Simulation summary

amorphous SiO2 with 4.1 OH per nm², C atom (in CH2O; bonded to 2 H and O, and to O of the surface) of reacted HCHO (inserted into a surface Si-O bond), coverage 0.69 per nm² by HSE06 ΔSCF on r2SCAN+rVV10 geometries (remark: not checked against measurements; one small patch, and a learned potential made the glass; the surface is metastable, as it has a lower form; other products may be lower) → core-level C 1s binding-energy shift (relative to C bonded to 2 H and O in gaseous HCHO) -0.20 eV